First-principles data

Zr8C2N3 [No. 12], (101) slab by DFT (r2SCAN) -> surface energy 2.10 J/m²
orthorhombic tungsten(VI) fluoride, (001) slab by r²SCAN+rVV10 -> surface energy 0.14 J/m²
CoZr2 [No. 140], (310) slab by DFT (r2SCAN) -> surface energy 1.90 J/m²
AgCuCdSiTe4 [I-4], (101) surface by DFT (r2SCAN) -> surface energy 0.32 J/m²
CaGa2O4 [P21], (011) surface by r²SCAN+rVV10 -> surface energy 1.25 J/m²
Y2AgTe [R-3m], (10-14) surface by DFT (r2SCAN) -> surface energy 0.66 J/m²
Nb3FeBi6O18 [No. 1], (10-3) slab by DFT (r2SCAN) (remark: perhaps lowered by a distortion) -> surface energy 0.85 J/m²
Ag2ZrTeO6 [R-3], (01-15) surface by DFT (r2SCAN) -> surface energy 1.13 J/m²
Ti3SnO [Pm-3m], (111) surface by DFT (r2SCAN) -> surface energy 1.22 J/m²
Fe5Co [P4/mmm], (100) surface by DFT (r2SCAN) -> surface energy 2.64 J/m²
BiAlCdTe [No. 160], (10-14) slab by DFT-PBEsol -> surface energy 0.45 J/m²
Ru6Zr5Mg [No. 164], (11-20) slab by DFT (r2SCAN) -> surface energy 2.31 J/m²
Fe3MnNb2 [No. 194], (10-13) slab by DFT (r2SCAN) -> surface energy 2.61 J/m²
Nb2CAs MAX phase [No. 194], (20-21) slab by DFT (r2SCAN) -> surface energy 1.92 J/m²
ordered Ge0.1875Si0.8125 [No. 1], (013) slab by DFT (r2SCAN) (remark: may be polar) -> surface energy 1.57 J/m²
Y4ZnTe3 [Cmcm], (010) surface by r²SCAN+rVV10 -> surface energy 0.38 J/m²